Q: What does r2SCAN+rVV10 give for calcium silver vanadium oxide (CaAgVO4) (Cmcm)?
A: The net magnetization is 0.00 μB/atom.

Q: What does r2SCAN+rVV10 give for NbIrO2Cl4 (C2/m)?
A: The net magnetization is 0.00 μB/atom.

Q: What does r2SCAN+rVV10 give for rhombohedral CsGeBr3 (R3m)?
A: The net magnetization is 0.00 μB/atom.

Task: estimate the r2SCAN+rVV10 result for MgGeI4 (P2/m).
Answer: net magnetization 0.00 μB/atom

Q: What does DFT-r2SCAN give for Cs3Rh6Pb2Bi4 (I4/mmm)?
A: The net magnetization is 0.00 μB/atom.

Task: estimate the DFT-r2SCAN result for epsilon-Ti2N (P42/mnm).
Answer: net magnetization 0.00 μB/atom

Q: What does DFT-r2SCAN give for lithium cadmium germanide (LiCd2Ge) (F-43m)?
A: The net magnetization is 0.00 μB/atom.

Q: What does DFT-PBEsol give for the Tc-Ru-Al compound TcRuAl2 (P4/mmm)?
A: The net magnetization is 0.00 μB/atom.

Task: estimate the vdW-DF-cx result for thallium indium chloride (TlIn2Cl3) (C2/m).
Answer: net magnetization 0.00 μB/atom

Task: estimate the DFT-r2SCAN result for full-Heusler MnCo2Sb.
Answer: net magnetization 1.50 μB/atom

Q: What does r2SCAN+rVV10 give for NaLi2Al3F12 (C2/c)?
A: The net magnetization is 0.00 μB/atom.

Task: estimate the DFT-r2SCAN result for chromium iridium selenide (CrIrSe4) (P2/m).
Answer: net magnetization 0.28 μB/atom